DFT results

Formula  Space group  Method  Result
rubidium silver aluminum chloride RbAgAl2Cl8  P-3, trigonal  r2SCAN+rVV10  distance to the next valence band 0.00 eV
lithium niobium oxide LiNb7O12  P21/c, monoclinic  r2SCAN  electron density of states mass 10 m_e; effective density of conduction states at 300 K 7.9e+20 per cm³; distance to the next conduction band of its spin 0.00 eV; hole mass 3.4 m_e; hole density of states mass 4.5 m_e; effective density of valence states at 300 K 2.4e+20 per cm³
beryllium tungsten oxide Be4WO7  F-43m, cubic  r2SCAN  mean electron effective mass 1.40 electron masses
thallium strontium beryllium fluoride Tl2SrBe2F8  C2, monoclinic  r2SCAN+rVV10  volume 14 Å³ per atom
potassium magnesium plutonium selenide K2MgPu2Se6  C2/m, monoclinic  r2SCAN+rVV10  mean Bader charge (K) 0.81 e; mean Bader charge (Mg) 1.69 e; mean Bader charge (Pu) 1.84 e; mean Bader charge (Se) -1.17 e
elpasolite Rb2KFeF6  -  r2SCAN+U  electrons per atom (filled shells, Rb 4p) 6.0; band centre from the valence band top (filled shells, Rb 4p) -8.16 eV; electrons per atom (filled shells, K 3p) 6.0; band centre from the valence band top (filled shells, K 3p) -10.02 eV; electrons per atom (filled shells, Fe 3d) 5.5; band centre from the valence band top (filled shells, Fe 3d) -4.96 eV
MgMn2Si4O12  C2, monoclinic  r2SCAN+U  net magnetic moment 0.0 μB per atom
scandium gallium aluminum sulfide ScGa2AlS6  C2/c, monoclinic  r2SCAN  mean Bader charge (Sc) 1.89 e; mean Bader charge (Ga) 1.36 e; mean Bader charge (Al) 2.37 e; mean Bader charge (S) -1.16 e